First-principles data

According to HSE06 on r2SCAN+rVV10 geometries, a vacuum-separated ZrO2 (100) slab containing 8 cation planes and constructed from the tetragonal structure (space group P42/nmc) (planes indexed in a 3.6 Å × 3.6 Å × 5.2 Å cell, 3 O → 2 N exchanges at a coverage of 1 per 37 Å² cell on each face) (remark: not checked against measurements; it may have no barrier to the lower form; only metastable) has a surface energy γ (mean of both faces, relative to the crystal and free NH3 and H2O at 0 K) of 3.1 J/m^2, a total energy referenced to the monoclinic (P21/c) bulk crystal and isolated NH3 and H2O at T = 0 K of 1006.9 meV per cation and an absolute difference in E_vac between the top and bottom surfaces of 0.00 eV.
At the LDA on r2SCAN+rVV10 geometries level, a slab model of the orthorhombic Pbcn HfO2 (001) surface (free-standing, 5 cation layers) (orientation given in the axes of a 4.9 × 5.7 × 5.2 Å cell, both faces clean) (remark: not checked against measurements) shows a surface energy γ (mean of both faces) of 1.9 J/m^2, an energy with respect to the bulk monoclinic (P21/c) phase of 841.0 meV per cation, a polymorph energy of the bulk from which the slab was cut, measured from the monoclinic (P21/c) bulk of 184.9 meV per cation and an absolute difference in E_vac between the top and bottom surfaces of 0.00 eV.
At the LDA on r2SCAN+rVV10 geometries level, a polar o-phase (Pca21) Hf0.5Zr0.5O2 (001) film with 6 layers of metal ions and vacuum on both sides (polar axis: c, ordering: alternate Hf/Zr planes, supercell: 1×2, O²⁻ transferred from negative to positive face: 1 per 53 Å²) (remark: not checked against measurements; it may have no barrier to the lower form; only metastable) shows a surface energy γ (mean of both faces) of 2.1 J/m^2, an energy with respect to the bulk monoclinic (P21/c) phase of 629.3 meV per cation and a difference in vacuum energy level, positively poled face minus negatively poled face of -0.60 eV.